According to DFT (r2SCAN), wurtzite Al0.67Sc0.33N with Y on 4.17% of the cation sites (stress-free, one quasi-random Al30Sc16Y2N48 cell, lowest unconstrained path found for polarization reversal in 48 formula units) (remark: not checked against measurements) has a switching barrier of 60.3 meV per formula unit. At the DFT (PBEsol) level, wurtzite Al0.83Sc0.17N with compensating vacancies on 2.08% of the cation sites and compensating vacancies on 2.08% of the N sites (stress-free, one quasi-random Al39Sc8N47 cell, uniform polarization reversal through the layered hexagonal structure) (remark: not checked against measurements) shows a switching barrier of 87.3 meV per formula unit and an energy of the reversed state relative to the start, with the dopants left in place of 2.0 meV per formula unit. According to DFT-LDA, polar orthorhombic (Pca21) Hf₀.₅Zr₀.₅O₂ with Gd on 6.25% of the cation sites and F on 3.12% of the anion sites (stress-free, one quasi-random Hf15Zr15Gd2O62F2 cell, uniform polarization reversal through the tetragonal structure) (remark: not checked against measurements) has a switching barrier of 54.6 meV per formula unit, an energy of the reversed state relative to the start, with the dopants left in place of 13.2 meV per formula unit and a spontaneous polarization (half the charge switched along c) of 52.5 μC/cm². According to DFT-LDA, In-substituted wurtzite AlN (33.3% cation-site substitution) ((0001) film at +3% biaxial strain, one quasi-random Al32In16N48 cell, uniform polarization reversal through the layered hexagonal structure) (remark: not checked against measurements) has a switching barrier of 317.9 meV per formula unit, an energy of the reversed state relative to the start, with the dopants left in place of -0.1 meV per formula unit and a spontaneous polarization (half the charge switched along c) of 114.0 μC/cm². According to r2SCAN+rVV10, polar orthorhombic (Pca21) ZrO2 with Al on 6.25% of the cation sites and F on 3.12% of the anion sites (stress-free, one quasi-random Zr30Al2O62F2 cell, uniform polarization reversal with oxygen crossing the cation planes, through Pbcm) (remark: not checked against measurements) has a switching barrier of 121.8 meV per formula unit, an energy of the reversed state relative to the start, with the dopants left in place of 6.3 meV per formula unit and a spontaneous polarization (half the charge switched along c) of 71.5 μC/cm². At the r2SCAN+rVV10 level, w-ZnO with 25% Mg on the cation sublattice, ordered as complete columns parallel to c (stress-free, Zn36Mg12O48 cell, lowest unconstrained path found for polarization reversal in 48 formula units) (remark: not checked against measurements) shows a switching barrier of 61.6 meV per formula unit. At the DFT (PBEsol) level, Y-substituted wurtzite Al₀.₇₅Sc₀.₂₅N (8.33% cation-site substitution) ((0001) film at -3% biaxial strain, one quasi-random Al32Sc12Y4N48 cell, lowest unconstrained path found for polarization reversal in 48 formula units) (remark: not checked against measurements) shows a switching barrier of 66.1 meV per formula unit. According to r2SCAN+rVV10, HfO₂ (Pca2₁) doped with Si at 6.25% of the cation sublattice ((111) film at 0% biaxial strain, one quasi-random Hf30Si2O64 cell, uniform polarization reversal with the polar and spacer layers swapping roles) (remark: not checked against measurements; another path to the same state is lower) has a switching barrier of 40.0 meV per formula unit. According to r2SCAN+rVV10, Pca2₁ ZrO₂ with La on 3.12% and Nb on 3.12% of the cation sites (stress-free, one quasi-random Zr30LaNbO64 cell, uniform polarization reversal through the tetragonal structure) (remark: not checked against measurements) has a switching barrier of 35.2 meV per formula unit, an energy of the reversed state relative to the start, with the dopants left in place of -4.3 meV per formula unit and a spontaneous polarization (half the charge switched along c) of 52.6 μC/cm². At the HSE06 on r2SCAN+rVV10 geometries level, HfO₂:Fe (Pca2₁, 18.8% cation-site substitution, 4.69% of O sites vacant for charge balance) (stress-free, one quasi-random Hf26Fe6O61 cell, uniform polarization reversal with the polar and spacer layers swapping roles) (remark: not checked against measurements; an electronic state is unsure) shows a switching barrier of 23.1 meV per formula unit. According to HSE06 on r2SCAN+rVV10 geometries, polar orthorhombic (Pca21) Hf₀.₅Zr₀.₅O₂ ((001) film at +2% biaxial strain, one quasi-random Hf16Zr16O64 cell, lowest unconstrained path found for polarization reversal in 32 formula units) (remark: not checked against measurements; the path passes a structure below both polar states; its saddle is one of uniform reversal) has a switching barrier of 10.0 meV per formula unit. According to r2SCAN+rVV10, Gd-substituted wurtzite AlN (8.33% cation-site substitution) ((0001) film at -1% biaxial strain, one quasi-random Al44Gd4N48 cell, uniform polarization reversal through the layered hexagonal structure) (remark: not checked against measurements) has a switching barrier of 500.6 meV per formula unit and an energy of the reversed state relative to the start, with the dopants left in place of 0.8 meV per formula unit. At the HSE06 on r2SCAN+rVV10 geometries level, Be-substituted wurtzite ZnO (33.3% cation-site substitution) (stress-free, one quasi-random Zn32Be16O48 cell, lowest unconstrained path found for polarization reversal in 48 formula units) (remark: not checked against measurements) shows a switching barrier of 45.7 meV per formula unit. At the DFT (r2SCAN) level, polar orthorhombic (Pca21) ZrO2 with Ga on 6.25% of the cation sites and compensating vacancies on 1.56% of the O sites (stress-free, one quasi-random Zr30Ga2O63 cell, uniform polarization reversal with the polar and spacer layers swapping roles) (remark: not checked against measurements) shows a switching barrier of 26.9 meV per formula unit, an energy of the reversed state relative to the start, with the dopants left in place of 20.8 meV per formula unit and a spontaneous polarization (half the charge switched along c) of 40.9 μC/cm². According to DFT (PBEsol), ZrO₂:Sr (Pca2₁, 3.12% cation-site substitution, 1.56% of O sites vacant for charge balance) ((111) film at +1% biaxial strain, one quasi-random Zr31SrO63 cell, uniform polarization reversal with the polar and spacer layers swapping roles) (remark: not checked against measurements) has a switching barrier of 39.2 meV per formula unit, an energy of the reversed state relative to the start, with the dopants left in place of 16.3 meV per formula unit and a spontaneous polarization (half the charge switched along c) of 47.6 μC/cm². According to DFT (r2SCAN), ZrO₂:Sb (Pca2₁, 12.5% cation-site substitution, 3.12% of O sites vacant for charge balance) (stress-free, one quasi-random Zr28Sb4O62 cell, uniform polarization reversal with oxygen crossing the cation planes, through Pbcm) (remark: not checked against measurements) has a switching barrier of 172.3 meV per formula unit, an energy of the reversed state relative to the start, with the dopants left in place of 34.5 meV per formula unit and a spontaneous polarization (half the charge switched along c) of 77.0 μC/cm².